Task: estimate the PBEsol result for a substitutional Ga impurity at the Sb site (Ga(Sb)) (4-fold site) in uranium palladium antimonide UPdSb2 (space group P4/nmm, No. 129) (1 in 16).
Answer: density of states N(E) averaged over approximately E_F ± 0.4 eV 1.804 states/eV per atom, spin polarisation near the Fermi level -0.40 %, total magnetization of the cell 1.341 Bohr magnetons and maximum atom-resolved spin moment 2.033 Bohr magnetons